{"compound": "Ba-Ni-Li compound BaNi3Li2", "space_group": "P6/mmm", "system": "fixed BaNi3Zn2 cell", "method": "HSE12s", "magnetic moment [μB/atom]": 0.49}